r2SCAN+D3(BJ) predicts that La₂ScSbTe₆ (Cm) has an avg. NN distance at the Sc site (3 neighbors) of 2.874 Å.